Calculated properties

Compound  Space group  Method  Remark  Energy of formation [eV per atom]
RuNi2Cu  P-6m2  PET-OMat-S (machine-learned potential)  -  0.11
Co4GeAs  No. 187  SevenNet-0 (machine-learned potential)  -  -0.10
Ca2LaRuO6  No. 148  MACE-MPA-0 (machine-learned potential)  not the ground state  -2.52
SnSiN2O  No. 9  GGA-PBEsol  doubtful: it includes the strain energy of another functional's geometry  -0.96
Ta2CuAl  No. 47  PW91  doubtful: it includes the strain energy of another functional's geometry  -0.07
SrHfC4  No. 12  GGA-PBEsol  -  0.03
YSiGeNbO8  No. 119  RPBE  doubtful: it includes the strain energy of another functional's geometry  -2.34
MnFe2Co9  P4/mmm  MACE-MPA-0 (machine-learned potential)  -  0.02